First-principles data

HSE06 predicts that monoclinic CuInMgTe3 (Cm, #8) has a calculated bandgap energy of 1.42 eV.
HSE06 gives InPS3 (Immm) a calculated bandgap energy of 2.47 eV.
HSE06 gives the (110) surface of VPd2Zn (P4/mmm) (5.8 Å film) a calculated bandgap energy of 0.00 eV.
HSE06 predicts that monoclinic Cs2HfTe10TiU2 (P2/m, #10) has a calculated bandgap energy of 0.00 eV.
HSE06+D3(BJ) gives Sn2GeSSe5 (Cm) a calculated bandgap energy of 1.14 eV.
HSE06 gives triclinic Ba3La4N4Se4Sr (P1, #1) a calculated bandgap energy of 2.19 eV.
r2SCAN predicts that the (110) surface of cubic RhSc2Zn (Fm-3m, #225) (11.5 Å film) has a calculated bandgap energy of 0.00 eV.
HSE06 predicts that monoclinic Ba2Ga2Pd (C2/m, #12) has a calculated bandgap energy of 0.00 eV.
PBEsol gives the (10-10) surface of hexagonal CuMg3Y2 (P63/mmc, #194) (10.2 Å film) a calculated bandgap energy of 0.00 eV.
HSE06 gives the (11-20) surface of trigonal As2CoO6 (P-31m, #162) (9.6 Å film) (remark: not the ground state) a calculated bandgap energy of 3.59 eV.
PBEsol+D3 predicts that a freestanding sheet of monoclinic ordered SnS0.5Se1.5 (Cm, #8) (1 layer) has a calculated bandgap energy of 0.83 eV.
mBEEF gives the (11-20) surface of rhombohedral Ga2PdSr (R-3m, #166) (8.6 Å film) a calculated bandgap energy of 0.00 eV.
HSE06 gives CsKMoOF5 (Imm2) a calculated bandgap energy of 3.39 eV.
HSE06 gives tetragonal CSnTi3 (P4/mbm, #127) a calculated bandgap energy of 0.00 eV.
Measurements on SiO2 (phase not stated) find a band gap of 9.1 eV (298 K). HSEsol gives SiO2 (P212121) a calculated bandgap energy of 7.39 eV.
HSEsol predicts that Sc3Pt2Ag3 (P-62m) has a calculated bandgap energy of 0.00 eV.
HSE06 predicts that orthorhombic CuHfMgO4 (Imma, #74) (remark: doubtful) has a calculated bandgap energy of 2.47 eV.
HSE12s gives the (100) surface of SrFe2NAs (Cmcm) (7.7 Å film) a calculated bandgap energy of 0.00 eV.
HSE12s+SOC gives orthorhombic Al5LaNi2 (Immm, #71) a calculated bandgap energy of 0.00 eV.
r2SCAN+SOC predicts that the (11-20) surface of trigonal AlLaSi2 (P-3m1, #164) (8.3 Å film) has a calculated bandgap energy of 0.00 eV.
HISS gives a (10-10) slab of BaCa3Pd (about 14 Å thick (on the ordered crystal's own axes)) a calculated bandgap energy of 0.00 eV.
HSE06 predicts that trigonal Ba3O6RuSb2 (P-3m1, #164) has a calculated bandgap energy of 0.00 eV.
LDA gives Cs3K3Te2SSe3 (R3) a calculated bandgap energy of 0.56 eV.
r2SCAN+SOC gives the (010) surface of orthorhombic LaMg2Pd (Cmcm, #63) (10.4 Å film) a calculated bandgap energy of 0.00 eV.
HSE06 gives the (101) surface of KMnCl3 (P4/mbm) (8.1 Å film) (remark: not the ground state) a calculated bandgap energy of 5.27 eV.
HISS predicts that the (010) surface of Cd3SSe2 (Cc) (12.7 Å film) has a calculated bandgap energy of 2.48 eV.
LDA predicts that the (100) surface of monoclinic AlCu4 (P21/m, #11) (8.4 Å film) has a calculated bandgap energy of 0.00 eV.
HSE06 gives cubic Co2W (Fd-3m, #227) a calculated bandgap energy of 0.00 eV.
TPSS predicts that the (010) surface of Al3PAs2 (Imm2) (17.9 Å film) has a calculated bandgap energy of 1.04 eV.
r2SCAN predicts that the (010) surface of Ga3NAsSb (Cm) (7.6 Å film) has a calculated bandgap energy of 1.35 eV.
SOGGA predicts that the (001) surface of CaBi2O4 (C2/m) (12.2 Å film) has a calculated bandgap energy of 2.09 eV.
HISS predicts that the (11-20) surface of trigonal CsHNaP (P3m1, #156) (20.3 Å film) has a calculated bandgap energy of 1.79 eV.